First-principles data

r²SCAN gives ZnIn5Ga4 in C2/m, no. 12 a formation energy per atom of 0.1 eV atom⁻¹. rVV10 gives Cd2SnBr6 in C2/m, no. 12 a formation energy per atom of -1.1 eV atom⁻¹. rVV10 gives GeBiTe3 in P21/m, no. 11 a formation energy per atom of -0.1 eV atom⁻¹. r²SCAN predicts that ordered ZnS0.5Te0.5 in I-42d, no. 122 has a formation energy per atom of -0.8 eV atom⁻¹. r²SCAN+rVV10 predicts that CaMgGe in Pnma, no. 62 has a formation energy per atom of -0.7 eV atom⁻¹. PBEsol gives Cs2Ga2AsPO in Cm, no. 8 a formation energy per atom of -0.9 eV atom⁻¹. r²SCAN predicts that IrSn2Pb2 in Pnc2, no. 30 has a formation energy per atom of -0.1 eV atom⁻¹. r²SCAN gives Ta3VCu2 in Amm2, no. 38 a formation energy per atom of 0.1 eV atom⁻¹. SevenNet-l3i5 (machine-learned potential) gives ordered Ge0.375Sn0.375Si0.25 in Cm, no. 8 a formation energy per atom of 0.0 eV atom⁻¹. r²SCAN+rVV10 gives YNi4GaAl2 in R-3m a formation energy per atom of -0.5 eV atom⁻¹. r²SCAN predicts that ordered Sr4Te1.5Se1.5 in C2/m, no. 12 has a formation energy per atom of -1.8 eV atom⁻¹. PET-OMat-S (machine-learned potential) gives pyrite-type PdSe2 a formation energy per atom of -0.3 eV atom⁻¹. PBEsol predicts that CoFe in Pm-3m, no. 221 has a formation energy per atom of 0.0 eV atom⁻¹. r²SCAN+rVV10 predicts that Pd2TeSeO6 in Cm has a formation energy per atom of -0.7 eV atom⁻¹. r²SCAN predicts that WNi6Cu5 in Cmmm, no. 65 has a formation energy per atom of 0.0 eV atom⁻¹. vdW-DF-cx predicts that Hf2RuAl3 in P63/mmc, no. 194 (remark: doubtful: it includes the strain energy of another functional's geometry) has a formation energy per atom of -0.6 eV atom⁻¹. HSE06 predicts that BaGa2Ge2 in Cmcm, no. 63 (remark: doubtful: it includes the strain energy of another functional's geometry) has a formation energy per atom of -0.4 eV atom⁻¹. HSE06 predicts that V5InBC in Imm2, no. 44 has a formation energy per atom of -0.4 eV atom⁻¹. HSE06 gives CaY2Au3 in P4/mmm, no. 123 (remark: doubtful: it includes the strain energy of another functional's geometry) a formation energy per atom of -0.8 eV atom⁻¹. SOGGA11 predicts that LuScMnFe3C4 in C2 has a formation energy per atom of -0.5 eV atom⁻¹. GAM gives Zn2Lu2AlGaSe2Te6 in P1, no. 1 a formation energy per atom of -0.4 eV atom⁻¹. r²SCAN predicts that Hf6InN in R-3 has a formation energy per atom of -0.6 eV atom⁻¹. optB86b-vdW predicts that Pt3PdCo2Si6 in Pmm2 (remark: doubtful: it includes the strain energy of another functional's geometry) has a formation energy per atom of -0.5 eV atom⁻¹. PBEsol gives Sr4Ni8GaSiGe2 in Pm, no. 6 a formation energy per atom of -0.4 eV atom⁻¹. MACE-MPA-0 (machine-learned potential) predicts that MgScIr4Ga2 in P4/mmm, no. 123 has a formation energy per atom of -0.6 eV atom⁻¹. optB86b-vdW predicts that ordered InP0.5As0.5 in Pmc21, no. 26 (remark: doubtful: it includes the strain energy of another functional's geometry) has a formation energy per atom of -0.2 eV atom⁻¹. HSE06 gives Ti4RuCoCu2 in P4mm (remark: doubtful: it includes the strain energy of another functional's geometry) a formation energy per atom of -0.2 eV atom⁻¹. MS0 gives LaNbPO in P4/nmm (remark: doubtful: it includes the strain energy of another functional's geometry) a formation energy per atom of -2.1 eV atom⁻¹. LAK gives Ge2Si5 in C2/m, no. 12 (remark: doubtful: it includes the strain energy of another functional's geometry) a formation energy per atom of 0.0 eV atom⁻¹. HSE06 predicts that CsSnBi in P63mc, no. 186 (remark: doubtful: it includes the strain energy of another functional's geometry) has a formation energy per atom of -0.3 eV atom⁻¹. MACE-MPA-0 (machine-learned potential) gives MnAgIn2S4 in I-42m, no. 121 a formation energy per atom of -0.5 eV atom⁻¹. r²SCAN gives Sr3CaGe2S8 in C2 a formation energy per atom of -1.6 eV atom⁻¹.